orthorhombic MoW₂Ta₃ (No. 65) was studied in PBEsol+DMFT, where its highest long-lived on-site d-electron moment in the paramagnetic (PM) phase equals 0.087 Bohr magnetons, its largest equal-time local magnetic moment of any d shell equals 1.726 Bohr magnetons and its quasiparticle mass renormalisation equals 1.022.